Calculated properties

When a (111)-cut slab of r-phase (R3) HfO₂ with 5 cationic layers and vacuum on both sides (indexed on a 5.1 × 5.1 × 5.1 Å cell, in-plane lattice relaxed, with areas as cut, bare, faces named by its polarization as cut) is calculated with r2SCAN+rVV10 (remark: not checked against measurements; the film left that phase as it relaxed, and what it became depends on the search), the out-of-plane distance between metal-ion layers 1 and 2, numbered from the positively poled face is 2.980 Å, the out-of-plane distance between metal-ion layers 2 and 3, numbered from the positively poled face is 2.992 Å, the out-of-plane distance between metal-ion layers 3 and 4, numbered from the positively poled face is 2.993 Å and the out-of-plane distance between metal-ion layers 4 and 5, numbered from the positively poled face is 2.980 Å.

We ran r2SCAN+rVV10 on a vacuum-separated ZrO₂ (010) slab containing 6 cation planes and constructed from the non-centrosymmetric orthorhombic structure (space group Pca2_1) (c as the polar axis, lateral cell dimensions optimized, areas of the unrelaxed slab, no adsorbates) (remark: not checked against measurements) and found that its cation layer 1–2 spacing (surface layer = 1, avg. of both sides) is 2.273 Å, its cation layer 2–3 spacing (surface layer = 1, avg. of both sides) is 2.712 Å and its cation layer 3–4 spacing (surface layer = 1, avg. of both sides) is 2.337 Å.

We ran r2SCAN+rVV10 on a vacuum-separated Hf₀.₅Zr₀.₅O₂ (100) slab containing 6 cation planes and constructed from the non-centrosymmetric orthorhombic structure (space group Pca2_1) (polar c axis, alternating Hf and Zr planes, relaxed in-plane lattice parameters, as-cut areas used, clean surfaces labeled by the as-cut polarization) (remark: not checked against measurements; the film left that phase as it relaxed, and what it became depends on the search) and found that its out-of-plane distance between metal-ion layers 1 and 2, numbered from the positively poled face is 2.457 Å, its out-of-plane distance between metal-ion layers 2 and 3, numbered from the positively poled face is 2.740 Å, its out-of-plane distance between metal-ion layers 3 and 4, numbered from the positively poled face is 2.446 Å, its out-of-plane distance between metal-ion layers 4 and 5, numbered from the positively poled face is 2.740 Å and its out-of-plane distance between metal-ion layers 5 and 6, numbered from the positively poled face is 2.457 Å.